Calculated properties

HSE06 run on Zn3Mo2O9 [P21/m], Ir substituting for Zn (site 2 of 3), 1 in 6 finished: calculated largest gap near EF = 2.388 eV, calculated electronic gap between occupied and empty levels = 2.388 eV, total spin magnetic moment of the cell = 1 μB, largest local magnetic moment (spin contribution) = 0.774 μB
OFR2 run on tetragonal Cs₂HfBrI₅ [I4mm] finished: calculated largest gap near EF = 2.284 eV, calculated electronic gap between occupied and empty levels = 2.284 eV